Simulation summary

crystal  system  functional  remark  result
SiO$_2$(101) (α-cristobalite, single SiOH: 4.9 nm⁻²)  Ru atom (in C7H9O3Ru; bonded to 3 C, and to 2 O of the surface) of the adsorbed product of the step O-Ru(EtCp)* + O3 → O-Ru(EtCpO3)* (earlier: Ru(EtCp)(dmpd) binds at O-H and loses dmpd as Hdmpd; dmpd = 2,4-dimethylpentadienyl), surface coverage 0.61 nm⁻²  HSE06 ΔSCF on r²SCAN+rVV10 geometries  its lab check passed, but had no case like this; its calibration, in a metal, may not carry over; the product may have lower forms; about the mean of a spin-split line; less sure for a transition metal in a compound  E$_B$(Ru 3d5/2) (adsorbate-free surface E$_{vac}$ = 0, calibrated to one experimental line) 287.00 eV
pristine Ru(0001)  surface Ru atom (bonded to 9 Ru, and to C and Zr of the adsorbate; 0.2 Å above the adsorbate-free surface's top heavy atom) beside intact adsorbed ZrCp(NMe2)3, surface coverage 0.99 nm⁻²  r²SCAN ΔSCF on r²SCAN+rVV10 geometries  its lab check passed, but had no case like this; partly dissociated, with a bond stretched by over 18%  Ru 3d5/2 core-level binding energy (CLBE, Fermi-level reference, aligned to one measured peak) 279.68 eV; ΔBE(Ru 3d5/2) vs. the substrate peak -0.32 eV; Ru 3d5/2 initial-state shift vs. the substrate line -0.36 eV; screening component of the substrate-referenced ruthenium 3d5/2 binding-energy shift 0.04 eV
bare Ta(110)  Ru atom (in C14H17Ru; bonded to 7 C, and to 3 Ta of the surface) of reacted Ru(EtCp)2 (split into C14H17Ru (on Ta) and H (on Ta)), coverage 0.81 per nm²  r²SCAN ΔSCF on r²SCAN+rVV10 geometries  its lab check passed, but had no case like this; its calibration, in a metal, may not carry over; other products may be lower; less sure for a transition metal in a compound  Ru 3d5/2 core-level binding energy (CLBE, Fermi-level reference, aligned to one measured peak) 279.65 eV